MoNbN$_{2}$ in P6$_{3}$/mmc was studied in PBE, where its density of states within about 0.2 eV of the Fermi level equals 0.283 states/eV per atom, its shear modulus (Hill average) equals 228.7 GPa, its Young's modulus (Hill average) equals 557.3 GPa, its elastic constant C11 equals 576.6 GPa, its elastic constant C12 equals 177.8 GPa and its elastic constant C13 equals 181.0 GPa.